ZrNbNO3 (space group P21), (100) surface, 14.9 Å film
functional: HSE06 hybrid DFT
calculated energy band gap: 3.85 eV

Hf₃ZrTi₂N₆ (space group P4/mmm, #123), neutral zirconium-on-titanium antisite, 48 atoms per supercell, pure elements as reference
functional: r2SCAN+SOC
remark: doubtful: it includes the strain energy of another functional's geometry
ΔEf: -0.05 eV

ZrSe₂Br₂ (space group C2/m, #12), neutral vacancy on the selenium sublattice (site 2 of 2), 30 atoms per supercell, pure elements as reference
functional: vdW-DF
remark: doubtful: it includes the strain energy of another functional's geometry
ΔEf: -0.11 eV

ordered PbS₀.₂Te₀.₈(112̄0) (space group R3̄m, #166), film thickness 6.7 Å
functional: HSE06 hybrid DFT
surface energy γ: 0.45 J/m²

Sc₂Pt₈As (space group P4/mmm, #123), phosphorus-for-arsenic substitution, substituted fraction x = 1/4
functional: r2SCAN meta-GGA
electronic DOS in a window of about ±0.4 eV centered on the Fermi energy: 0.391 states/eV per atom

Rh₄PdAl₅ (space group P4/mmm, #123), neutral vacancy on the palladium sublattice, periodic cell with 40 atoms
functional: r2SCAN meta-GGA
average outward displacement of the defect's nearest neighbors: -0.040 Å
maximum atomic displacement in the host lattice: 0.068 Å

SiO₂ (space group C2/m, #12), aluminum-for-silicon substitution (site 2 of 3), substituted fraction x = 1/12
functional: HLE16
total spin moment ms of the cell: 1 μB
maximum site-projected spin moment: 0.205 μB

TaNb₂Ge₆ (space group C222, #21)
functional: r2SCAN meta-GGA
elastic-constant Debye temperature TD: 465.1 K

Cd₄HgSeTe₄(010) (space group Cm, #8), film thickness 6.8 Å
functional: DFT (PBEsol)
E_vac − E_VBM: 5.22 eV

CsIF6 (space group R-3), (11-20) surface, 4.1 Å film
functional: AM05
remark: doubtful: it includes the strain energy of another functional's geometry
surface energy γ: 0.07 J/m²

HfPd₃ (space group Pm3̄m, #221), neutral palladium-on-hafnium antisite, periodic cell with 32 atoms
functional: LDA (VWN)
remark: doubtful
electronic DOS in a window of about ±0.4 eV centered on the Fermi energy: 0.362 states/eV per atom

In₃AsSb₂(010) (space group Cmc2₁, #36), film thickness 9.3 Å
functional: OFR2
remark: doubtful: it includes the strain energy of another functional's geometry
surface energy γ: 0.36 J/m²

B1 YS(001), film thickness 10.9 Å
functional: mBEEF
electron work function: 2.42 eV

Ca2NiSn2 (space group C2/m), neutral Ni-on-Sn antisite (9-fold site), 30-atom cell, from the pure elements
functional: DFT (PBEsol)
ΔEf: 1.78 eV

NbV4Pt5 (space group P4/mmm), Fe substituting for Pt (site 3 of 3), 20% Fe
functional: DFT (PBEsol)
electronic DOS in a window of about ±0.4 eV centered on the Fermi energy: 0.926 states/eV per atom

BaNb₆AgO₉ (space group I2₁2₁2₁, #24), dopants on mutually distant sites
functional: vdW-DF
electronic DOS in a window of about ±0.4 eV centered on the Fermi energy: 0.358 states/eV per atom